Calculated properties

Mg7CdSi4 [P-43m], under +2.25% shear between [110] and [001]
functional: PBEsol+D3(BJ)
calculated bandgap: 0.00 eV

La2Pd3CuSi4 [P-4m2]
functional: PET-OMAD-S (machine-learned potential)
Hill-averaged shear modulus GH: 43.22 GPa
VRH-averaged elastic modulus E: 115.5 GPa
stiffness matrix element C11: 173.6 GPa
stiffness matrix element C12: 77.20 GPa
stiffness matrix element C13: 97.26 GPa
stiffness matrix element C33: 170.5 GPa

Heusler ZrRu2Sn
functional: optB86b-vdW
average volume per atom: 16.6 Å³/atom

Co6Pd2Sn3Sb [Pmm2]
functional: PBEsol
calculated bandgap: 0.00 eV